{"formula": "GaIn5P6", "sg": "P-4m2, tetragonal", "case": "neutral P monovacancy (V_P) (site 1 of 3), 24-atom host supercell", "xc": "PBEsol", "average outward displacement of the defect's nearest neighbors [Å]": -0.188, "maximum atomic displacement in the host lattice [Å]": 0.398}
{"formula": "alpha-ThSi2-type lanthanum disilicide", "sg": "I4_1/amd, tetragonal", "case": "neutral Si monovacancy (V_Si), 30-atom host supercell", "xc": "r²SCAN", "average outward displacement of the defect's nearest neighbors [Å]": -0.082, "maximum atomic displacement in the host lattice [Å]": 0.093}
{"formula": "SrSO3", "sg": "P21/m", "case": "neutral O vacancy (site 1 of 2), 30-atom cell", "xc": "PBEsol", "average outward displacement of the defect's nearest neighbors [Å]": -0.180, "maximum atomic displacement in the host lattice [Å]": 0.188}
{"formula": "titanium orthosilicate", "sg": "Cmmm, orthorhombic", "case": "neutral Si monovacancy (V_Si), 24-atom host supercell", "xc": "LDA", "average outward displacement of the defect's nearest neighbors [Å]": 0.217, "maximum atomic displacement in the host lattice [Å]": 0.420}
{"formula": "Mg4SeTe3", "sg": "P3m1, trigonal", "case": "neutral Mg monovacancy (V_Mg) (site 3 of 4), (0001) biaxial strain ε = -1% (indexed on the ordered crystal's axes), 32 atoms per cell", "xc": "LDA", "average outward displacement of the defect's nearest neighbors [Å]": -0.108, "maximum atomic displacement in the host lattice [Å]": 0.487}
{"formula": "Rh4SrBaGe4", "sg": "C2/m, monoclinic", "case": "neutral Ge monovacancy (V_Ge) (site 1 of 2), 30-atom host supercell", "xc": "PBEsol", "average outward displacement of the defect's nearest neighbors [Å]": 0.018, "maximum atomic displacement in the host lattice [Å]": 0.128}
{"formula": "Zn4ScNaN4", "sg": "P2/m, monoclinic", "case": "neutral Zn monovacancy (V_Zn) (4-fold site), 30-atom host supercell", "xc": "PBEsol", "average outward displacement of the defect's nearest neighbors [Å]": 0.147, "maximum atomic displacement in the host lattice [Å]": 0.317}
{"formula": "Ti3ZrSi8", "sg": "Cm, monoclinic", "case": "neutral Si monovacancy (V_Si) (site 1 of 6), 24-atom host supercell", "xc": "PBEsol", "average outward displacement of the defect's nearest neighbors [Å]": -0.051, "maximum atomic displacement in the host lattice [Å]": 0.271}